- Pb3Bi in Cmcm: r²SCAN mean atomic volume 32.0 Å^3/atom
- LaB2N3 in Fdd2: r²SCAN ΔE_f -1.26 eV per atom
- RbSeO2F in Cc: r²SCAN mean atomic volume 18.2 Å^3/atom
- ZnGeCl4 in P21/c: r2SCAN+D4 calculated bandgap energy 4.04 eV
- NiSi₄P₃ in Pmn2₁: r²SCAN magnetic moment per atom 0.00 μB per atom
- Ti₃GeC₂ in P6₃/mmc: r²SCAN ρ 5.42 g/cm³, energy relative to competing phases -9 meV/atom, crystal binding energy relative to isolated atoms 6.48 eV per atom, density of states at the Fermi energy 0.33 per eV per atom [expt.: density 5.55 g/cm³]
- Rb3PdH3 in P4/mmm: r2SCAN+rVV10 ΔE_f -0.28 eV per atom
- LuAlTeO₆ in P312: r²SCAN mean atomic volume 11.5 Å^3/atom
- SrIBr in Pnma, temperature: 300: Boltzmann equation in r2SCAN+rVV10 average κ_L at 300 K (BTE, r2SCAN) 0.94 W/m·K
- NaN₃ in I4̄m2: r²SCAN ΔE_f -0.06 eV per atom [expt.: NaN3 (R-3m): formation enthalpy 21.25 kJ/mol (298 K)]
- LaB₂C₂ in P4/mbm: r2SCAN+rVV10 ΔE_f -0.54 eV per atom
- PbZn₁₇Sn₂S₁₇ in P3m1: r²SCAN magnetic moment per atom 0.00 μB per atom
- CaIn2P2 in P63/mmc, start: r²SCAN: G0W0 from r2SCAN G0W0-corrected r2SCAN minimum direct band gap 1.35 eV, r2SCAN-based G0W0 direct–fundamental gap difference 0.07 eV
- Be₄TlAs₃ in P4/mmm: r²SCAN ΔE_f -0.15 eV per atom
- sillimanite (Al2SiO5) in Pnma: HSE (remark: without LO-TO splitting) top zone-centre optical mode 1187 cm^-1
- TlLa₅Te₈ in I4̄: HSE calculated bandgap energy 1.64 eV